Within r2SCAN+rVV10, the reaction O-H* + Ge2H6 → O-GeH3* + GeH4 (first ligand exchange; GeH3 = germyl) on (101)-oriented alpha-cristobalite SiO2 with a silanol number of 4.9 OH/nm2 (all single silanols) (1.63 nm² surface cell) (remark: so low a frequency is only rough) is found to have a lower bound on the transition state's imaginary frequency of 180 cm-1.

The etch step F2(g) → F (on a further Ge and a further Ge) + F (on the site's neighbour Ge), with the surface's Ge-Ge parted (the first reaction of F2 near the Ge-Ge back bond of (*Ge)2(*GeF)GeF) on F-terminated Ge(100)-(2×1) (one F per dimer atom) (1.28 nm² supercell) was studied in r2SCAN+rVV10 (remark: so low a frequency is only rough), where its lower bound on the transition state's imaginary frequency equals 122 cm-1.